First-principles data

Crystal & Space group & System & experiment & Functional & Remark & E$_{surf}$ [J/m^2] \\
\hline
ordered In$_{0.75}$Ga$_{0.25}$P(11$\bar{2}$0) slab & #160 & 8.2 Å film & - & DFT-PBEsol & - & 0.67 \\
ScCu$_{2}$AlO$_{4}$(11$\bar{2}$0) slab & #164 & 4.5 Å film & - & SevenNet-0 (machine-learned potential) & - & 1.04 \\
TaNbC2 & P-6m2 & (11-20) surface, 6.1 Å film & - & DFT-PBE & - & 2.42 \\
AlCu & R-3m & (10-11) surface, 9.6 Å film & - & DFT (r2SCAN) & doubtful: it includes the strain energy of another functional's geometry & 1.02 \\
wurtzite cadmium sulfide(11$\bar{2}$0) slab & #186 & 4.1 Å film & - & DFT-PBEsol & - & 0.35 \\
gold(III) oxide(010) slab & #43 & 9.6 Å film & - & DFT-PBE & doubtful: it includes the strain energy of another functional's geometry & 1.34 \\
Ag3Cd & P63/mmc & (0001) surface, 7.1 Å film & - & WC & doubtful: it includes the strain energy of another functional's geometry & 0.90 \\
MnPd2Li & Fm-3m & (110) surface, 4.3 Å film & - & SevenNet-0 (machine-learned potential) & - & 0.99 \\
SrAuSi$_{3}$(100) slab & #107 & 8.9 Å film & - & DFT (r2SCAN) & doubtful: it includes the strain energy of another functional's geometry & 0.76 \\
ScTaRu$_{2}$(110) slab & #225 & 8.9 Å film & - & DFT-PBEsol & - & 2.56 \\
MnP-type palladium monosilicide(100) slab & - & 11.2 Å film & - & PET-OMat-S (machine-learned potential) & - & 1.37 \\
ordered Hf$_{0.8}$Ti$_{0.2}$C(100) slab & #12 & 9.3 Å film & - & DFT-PBE & doubtful: it includes the strain energy of another functional's geometry & 4.12 \\
Ba6SiGeI4 & Fdd2 & (010) surface, 3.6 Å film & - & DFT-PBE & - & 0.29 \\
HfRh$_{3}$(111) slab & #221 & 6.7 Å film & - & DFT-PBEsol & - & 2.49 \\
TlGaAlP$_{3}$(010) slab & #44 & 6.0 Å film & - & PET-OMAD-S (machine-learned potential) & - & 0.81 \\
ordered Sc$_{0.6}$Al$_{0.4}$N(100) slab & #12 & 4.4 Å film & - & MACE-MPA-0 (machine-learned potential) & - & 2.66 \\
ordered Sc$_{0.75}$In$_{0.25}$N(11$\bar{2}$0) slab & #166 & 6.5 Å film & - & DFT-PBE & - & 2.10 \\
GaAl$_{2}$Sb$_{3}$(11$\bar{2}$0) slab & #156 & 4.3 Å film & - & PET-OMat-S (machine-learned potential) & - & 0.43 \\
CdHgZnSe$_{3}$(11$\bar{2}$0) slab & #156 & 8.4 Å film & - & PW91 & doubtful: it includes the strain energy of another functional's geometry & 0.18 \\
ordered Hf$_{0.5}$Ti$_{0.5}$Si$_{2}$(001) slab & #12 & 12.8 Å film & - & PET-MAD-S 1.6 (machine-learned potential) & - & 1.67 \\
ordered AlP$_{0.5}$As$_{0.5}$(11$\bar{2}$0) slab & #160 & 15.8 Å film & - & RPBE & doubtful: it includes the strain energy of another functional's geometry & 0.67 \\
indium phosphide(110) slab & - & 8.4 Å film & surface energy 0.86 J/m² ((110) face, fracture surface energy) & DFT-PBE & - & 0.58 \\
Ca2P & R-3m & (10-11) surface, 10.6 Å film & - & PET-MAD-S 1.6 (machine-learned potential) & - & 0.67 \\
hexagonal close-packed osmium(10$\bar{1}$0) slab & - & 14.2 Å film & - & PBEsol+SOC & doubtful: it includes the strain energy of another functional's geometry & 3.83 \\
NbVO$_{5}$(010) slab & #8 & 3.7 Å film & - & RPBE & doubtful: it includes the strain energy of another functional's geometry & 0.34 \\
orthorhombic PtSi & Pnma & (010) surface, 5.5 Å film & - & MACE-MPA-0 (machine-learned potential) & - & 1.41 \\
K$_{2}$PdAs$_{2}$(100) slab & #63 & 9.9 Å film & - & DFT (r2SCAN) & doubtful: it includes the strain energy of another functional's geometry & 0.42 \\
YF3 & P-3m1 & (10-10) surface, 17.0 Å film & - & DFT-PBEsol & - & 0.38 \\
C49 titanium disilicide(001) slab & - & 3.5 Å film & - & DFT (r2SCAN) & doubtful: it includes the strain energy of another functional's geometry & 1.78 \\
BaMnGe & P4/nmm & (100) surface, 9.9 Å film & - & DFT (r2SCAN) & doubtful: it includes the strain energy of another functional's geometry & 1.09 \\
eta-AuSn$_{4}$(001) slab & #68 & 13.3 Å film & - & SevenNet-0 (machine-learned potential) & - & 0.23 \\
ZrNbN$_{2}$(11$\bar{2}$0) slab & #187 & 4.6 Å film & - & DFT-PBE & - & 2.29 \\